{"formula": "cubic V", "sg": "Im-3m", "case": "coherent (112) twin boundary, after a lateral shift from the ideal structure", "xc": "PBEsol on r²SCAN geometries", "remark": "not checked against measurements", "planar fault energy [mJ/m²]": 254}
{"formula": "hexagonal Os", "sg": "P6₃/mmc", "case": "extrinsic-type stacking fault on the (0001) plane", "xc": "r2SCAN", "remark": "not checked against measurements", "planar fault energy [mJ/m²]": 1257, "unrelaxed fault energy [mJ/m²]": 1403}
{"formula": "(111) intrinsic stacking fault in a random fcc Al₀.₉₁₇Ag₀.₀₈₃ alloy", "case": "local composition same as the bulk alloy (unsegregated)", "xc": "r2SCAN", "remark": "this method missed its lab check", "fault energy per unit area [mJ/m²]": 182}
{"formula": "intrinsic (111) fault in a sphalerite-structure Al₀.₇₅In₀.₂₅As random alloy", "case": "local composition same as the bulk alloy (unsegregated)", "xc": "r2SCAN", "remark": "this method missed its lab check", "fault energy per unit area [mJ/m²]": 25.2}
{"formula": "hexagonal SiC", "sg": "P6₃mc", "case": "(0001) 1SSF(4,2), 6H stacking, Zhdanov indices ordered towards the Si face, biaxial ε∥ = −2%, negative for compression", "xc": "PBEsol on r²SCAN geometries", "remark": "not checked against measurements", "planar fault energy [mJ/m²]": 3.3}
{"formula": "cubic BAs", "sg": "F-43m", "case": "extrinsic-type stacking fault on the (111) plane", "xc": "HSE06 on r²SCAN geometries", "remark": "not checked against measurements", "planar fault energy [mJ/m²]": 33.4}
{"formula": "Si", "sg": "P63/mmc", "case": "extrinsic stacking fault on (0001)", "xc": "HSE06 on r²SCAN geometries", "remark": "not checked against measurements", "planar fault energy [mJ/m²]": -101}
{"formula": "cubic Rh", "sg": "Fm-3m", "case": "extrinsic-type stacking fault on the (111) plane", "xc": "LDA on r²SCAN geometries", "remark": "not checked against measurements", "planar fault energy [mJ/m²]": 226}
{"formula": "hexagonal Ru", "sg": "P6₃/mmc", "case": "growth-type intrinsic stacking fault (I1) on (0001), in-plane biaxial strain of −2% (negative = compressive)", "xc": "r2SCAN", "remark": "not checked against measurements", "planar fault energy [mJ/m²]": 328}
{"formula": "cubic InAs", "sg": "F-43m", "case": "APB on (110), after a lateral shift from the ideal structure", "xc": "r2SCAN", "remark": "not checked against measurements", "planar fault energy [mJ/m²]": 440}
{"formula": "hexagonal GaN", "sg": "P6₃mc", "case": "(0001) I2 intrinsic stacking fault, ε⊥ = −3% (tension positive), energies as enthalpies at the resulting constant normal stress", "xc": "LDA on r²SCAN geometries", "remark": "not checked against measurements", "planar fault energy [mJ/m²]": 50.4}
{"formula": "cubic Cu₃Au", "sg": "Pm-3m", "case": "APB on (111), R = 1/2[1-10]", "xc": "LDA on r²SCAN geometries", "remark": "the same calculation in r2SCAN missed its lab check", "planar fault energy [mJ/m²]": 113}
{"formula": "(111) intrinsic stacking fault in a random fcc Ag₀.₅Pd₀.₅ alloy", "case": "local composition same as the bulk alloy (unsegregated)", "xc": "r2SCAN", "remark": "this method missed its lab check", "fault energy per unit area [mJ/m²]": 56.9}
{"formula": "cubic ZnS", "sg": "F-43m", "case": "extrinsic-type stacking fault on the (111) plane", "xc": "r2SCAN", "remark": "not checked against measurements", "planar fault energy [mJ/m²]": 11.8, "unrelaxed fault energy [mJ/m²]": 12.2}
{"formula": "ZnSe", "sg": "F-43m", "case": "coherent twin boundary on (111), a rotation twin, with 2×10²⁰ free holes per cm³", "xc": "HSE06 on r²SCAN geometries", "remark": "not checked against measurements; the cell has little or no gap", "planar fault energy [mJ/m²]": 6.1}
{"formula": "MoSi2", "sg": "I4/mmm", "case": "stacking fault on (110), with a shift of 1/4[1-11]", "xc": "RPBE on r²SCAN geometries", "remark": "the same calculation in r2SCAN missed its lab check", "planar fault energy [mJ/m²]": 284}
{"formula": "cubic CdTe", "sg": "F-43m", "case": "intrinsic-type stacking fault on the (111) plane, ε⊥ = −3% (tension positive), energies as enthalpies at the resulting constant normal stress", "xc": "r2SCAN", "remark": "not checked against measurements", "planar fault energy [mJ/m²]": 13.8}
{"formula": "hexagonal ZnO", "sg": "P6₃mc", "case": "(10-10) IDB*, hole concentration 2×10²⁰ cm⁻³", "xc": "HSE06 on r²SCAN geometries", "remark": "not checked against measurements; the cell has little or no gap", "planar fault energy [mJ/m²]": 149}
{"formula": "CdSe", "sg": "P63mc", "case": "inversion domain boundary of the type IDB* on (11-20), after sliding sideways from the ideal structure", "xc": "r2SCAN", "remark": "not checked against measurements", "planar fault energy [mJ/m²]": 110}
{"formula": "cubic PbSe", "sg": "Fm-3m", "case": "(111) CTB centred on a cation layer", "xc": "LDA on r²SCAN geometries", "remark": "not checked against measurements", "planar fault energy [mJ/m²]": 193}
{"formula": "cubic AlAs", "sg": "F-43m", "case": "APB on (110), offset in-plane from the ideal structure, biaxially tensile-strained by 2% parallel to the plane", "xc": "PBEsol on r²SCAN geometries", "remark": "not checked against measurements", "planar fault energy [mJ/m²]": 795}
{"formula": "cubic BP", "sg": "F-43m", "case": "(110) APB with an in-plane rigid-body translation", "xc": "r2SCAN", "remark": "not checked against measurements", "planar fault energy [mJ/m²]": 1844}
{"formula": "cubic Ge", "sg": "Fd-3m", "case": "intrinsic-type stacking fault on the (111) plane, hole concentration 10×10²⁰ cm⁻³", "xc": "HSE06 on r²SCAN geometries", "remark": "not checked against measurements", "planar fault energy [mJ/m²]": 61.7}
{"formula": "hexagonal Mg", "sg": "P6₃/mmc", "case": "T2 (I3) stacking fault on (0001)", "xc": "LDA on r²SCAN geometries", "remark": "not checked against measurements", "planar fault energy [mJ/m²]": 42.6}
{"formula": "cubic C", "sg": "Fd-3m", "case": "intrinsic-type stacking fault on the (111) plane, hole concentration 10×10²⁰ cm⁻³", "xc": "HSE06 on r²SCAN geometries", "remark": "not checked against measurements", "planar fault energy [mJ/m²]": 304}
{"formula": "hexagonal Zn", "sg": "P6₃/mmc", "case": "growth-type intrinsic stacking fault (I1) on (0001)", "xc": "RPBE on r²SCAN geometries", "remark": "not checked against measurements", "planar fault energy [mJ/m²]": 58.3}
{"formula": "hexagonal CdS", "sg": "P6₃mc", "case": "(0001) I2 intrinsic stacking fault, 3% tensile strain normal to the plane, including the work done against the constant normal stress", "xc": "PBEsol on r²SCAN geometries", "remark": "not checked against measurements", "planar fault energy [mJ/m²]": 5.5}
{"formula": "the intrinsic stacking fault on (111) in a random diamond-cubic Si0.917Sn0.083 alloy", "case": "without segregation", "xc": "PBEsol on r²SCAN geometries", "remark": "the same calculation in r2SCAN missed its lab check", "fault energy per unit area [mJ/m²]": 30.4}
{"formula": "cubic GaP", "sg": "F-43m", "case": "coherent (111) twin boundary, rotational twin, free-electron concentration 2×10²⁰ cm⁻³", "xc": "LDA on r²SCAN geometries", "remark": "not checked against measurements", "planar fault energy [mJ/m²]": 16.5}
{"formula": "cubic InP", "sg": "F-43m", "case": "intrinsic-type stacking fault on the (111) plane, n-type, carrier concentration 10×10²⁰ cm⁻³", "xc": "r2SCAN", "remark": "not checked against measurements", "planar fault energy [mJ/m²]": 21.7}
{"formula": "cubic InSb", "sg": "F-43m", "case": "three-layer (111) twin lamella, for the two interfaces together", "xc": "r2SCAN", "remark": "not checked against measurements", "planar fault energy [mJ/m²]": 33.4, "unrelaxed fault energy [mJ/m²]": 34.3}
{"formula": "cubic Al", "sg": "Fm-3m", "case": "intrinsic-type stacking fault on the (111) plane, in-plane biaxial strain of −2% (negative = compressive)", "xc": "r2SCAN", "remark": "not checked against measurements", "planar fault energy [mJ/m²]": 162}